Calculated properties

* SnSiC2 (P3m1), neutral tin vacancy (V_Sn) (site 2 of 2), periodic cell with 32 atoms: HSE06 hybrid DFT (remark: doubtful: the moment doesn't fit the electron count, so bands are partly filled on this k-mesh) theoretical largest E_g near the Fermi energy 0.413 eV, theoretical HOMO-LUMO energy gap ΔE_HL 0.000 eV, total spin magnetic moment of the cell 1.5 μ_B, maximum atom-resolved spin moment 0.365 μ_B
* NiAs-type CrTe (P63/mmc): DFT (PBEsol) magnetic moment per atom 1.76 μ_B/atom; vs measured: saturation moment per atom 1.2 μB (hexagonal pyrrhotite structure, 0 K)
* Bi4Sb4S6Te3Se3 (Pm): PET-OMat-S+D3(BJ) (machine-learned potential) bulk modulus B 36 GPa
* cadmium chloride (CdCl2) (R-3m), isolated sheet, 1 ML: r2SCAN meta-GGA E_vac − E_CBM 3.79 eV
* MnNb2 (P-3m1), (0001) surface plane, film thickness 14.2 Å: SevenNet-0 (machine-learned potential) surface energy σ 2.21 J m⁻²
* Hf3S2Se2Te2, Bi substituting for Te in a sheet, 1 in 6: DFT (PBEsol) substitutional energy 1.65 eV
* quartz-type germanium dioxide, (0001) surface plane, film thickness 7.6 Å: HSE06@PBE VBM depth below vacuum 9.63 eV
* NbTiZrN3 (Imm2), (010) surface plane, film thickness 8.8 Å: DFT (PBEsol) DOS within ~0.2 eV of E_F 0.486 states/eV per atom
* β-RuP4 (P-1), (001) surface, 18.6 Å film: HSE06@PBE VBM depth below vacuum 5.50 eV
* NiMoSi, slab cut parallel to the (110) plane, thickness: approx. 10 Å, indexing: ordered cell, substitution: Nb for outermost Mo: DFT (PBE) magnetic moment per atom 0.14 μ_B/atom
* zinc silicon nitride (ZnSiN2) (P3m1): PBEsol+D3(BJ) hole eff. mass (directional harmonic avg.) 0.605 m₀
* SnGe2N4 (P21/m): PET-MAD-S 1.6+D3(BJ) (machine-learned potential) E_f -0.07 eV per atom
* SnCoMn (P63/mmc), (11-20) surface plane, film thickness 8.6 Å: DFT (PBEsol) work function Φ 4.61 eV
* ZnMg2S3 (I-4m2): DFT (PBEsol) atomic volume 21.4 Å³ per atom
* MoSi3C4 (P3m1), neutral carbon self-interstitial (C_i), periodic cell with 32 atoms: RPBE DOS within ~0.4 eV of E_F 0.242 states/eV per atom
* AlSc2GaB2N6 (Cm): DFT (PBEsol) (remark: doubtful: it includes the strain energy of another functional's geometry) E_f -1.10 eV per atom